DFT results

the gas-phase dissociation SnH2(CF3)⁺ → SnH(CF3) + H⁺
functional: ωB97M-V//ωB97X-D3(BJ)
remark: not checked against measurements
fragmentation energy at 0 K: 7.35 eV

gas-phase dissociation MoO(Me-amd)⁺ → Mo(Me-amd)⁺ + O, Me-amd: N,N'-dimethylacetamidinato
functional: ωB97M-V//ωB97X-D3(BJ)
remark: not checked against measurements
fragmentation energy at 0 K: 6.03 eV

Fe + O⁻ dissociation channel of gas-phase FeO⁻
functional: ωB97M-V//ωB97X-D3(BJ)
remark: not checked against measurements; spin-contaminated
fragmentation energy at 0 K: 3.93 eV

the gas-phase dissociation FeF⁺ → Fe + F⁺
functional: ωB97M-V//ωB97X-D3(BJ)
remark: not checked against measurements
fragmentation energy at 0 K: 13.85 eV

gas-phase dissociation TiCl3(NEtMe)⁺ → TiCl3 + NEtMe⁺ (rearranged)
functional: ωB97M-V//ωB97X-D3(BJ)
remark: not checked against measurements; the ion is at best metastable
fragmentation energy at 0 K: -0.56 eV

the gas-phase dissociation Se(NCO)2⁻ → Se(NCO)⁻ + NCO
functional: ωB97M-V//ωB97X-D3(BJ)
remark: not checked against measurements
fragmentation energy at 0 K: 2.11 eV

gas-phase dissociation Nb(NtBu)(OH)⁻ → Nb(OH)⁻ + NtBu
functional: ωB97M-V//ωB97X-D3(BJ)
remark: not checked against measurements; a ground state's spin is unsure
fragmentation energy at 0 K: 5.35 eV

the gas-phase dissociation GeCl3(StBu)⁻ → GeCl3⁻ + StBu
functional: ωB97M-V//ωB97X-D3(BJ)
remark: not checked against measurements
fragmentation energy at 0 K: 0.76 eV

gas-phase dissociation CF3OCF=CF2⁻ → CF2OCFCF2⁻ + F, parent molecule: perfluoro(methyl vinyl ether)
functional: ωB97M-V//ωB97X-D3(BJ)
remark: not checked against measurements
fragmentation energy at 0 K: 3.55 eV

dissociation of VO(NH2)2⁻ into V(NH2)2⁻ and O in the gas phase
functional: ωB97M-V//ωB97X-D3(BJ)
remark: not checked against measurements; unsure, as CCSD(T) disagrees; a ground state's spin is unsure
fragmentation energy at 0 K: 7.08 eV

the gas-phase dissociation Te(OMe)2⁺ → Te(OMe) + OCH3⁺ (rearranged)
functional: ωB97M-V//ωB97X-D3(BJ)
remark: not checked against measurements
fragmentation energy at 0 K: 1.49 eV

fragmentation of gaseous InClI⁺ to InI⁺ and a neutral Cl atom
functional: ωB97M-V//ωB97X-D3(BJ)
remark: not checked against measurements
fragmentation energy at 0 K: 3.09 eV

gas-phase dissociation MoCp2H2⁻ → MoCp2H + H⁻
functional: ωB97M-V//ωB97X-D3(BJ)
remark: not checked against measurements; the ion is at best metastable
fragmentation energy at 0 K: 1.49 eV

gas-phase dissociation Nb(O)Me⁻ → NbMe + O⁻
functional: ωB97M-V//ωB97X-D3(BJ)
remark: not checked against measurements; unsure, as CCSD(T) disagrees; a ground state's spin is unsure
fragmentation energy at 0 K: 7.00 eV

gas-phase dissociation LaMe⁻ → La + CH3⁻
functional: ωB97M-V//ωB97X-D3(BJ)
remark: not checked against measurements; an atom's spin-orbit lowering may be too small
fragmentation energy at 0 K: 3.15 eV

gas-phase dissociation EtNH2⁺ → CH3CHNH2 + H⁺, parent molecule: ethylamine
functional: ωB97M-V//ωB97X-D3(BJ)
remark: not checked against measurements
fragmentation energy at 0 K: 8.57 eV